Computed values

crystal, symmetry, case, functional, density of electronic states g(E) within roughly 0.2 eV on either side of the Fermi level [states/eV per atom]
AsBeHMg, "P3m1, no. 156", on the lattice of MgBePH, GGA-PBEsol, 0.069